Calculated properties

| compound | symmetry | theory | result |
|---|---|---|---|
| tetragonal Cr1 Fe1 Ru2 | P4/mmm | r2SCAN meta-GGA | shortest Cr–Ru bond length 2.62 Å; shortest Fe–Ru bond length 2.62 Å |
| monoclinic F1 H2 Na3 | C2/c | r2SCAN meta-GGA | shortest Na–F bond length 2.32 Å; shortest Na–H bond length 2.35 Å |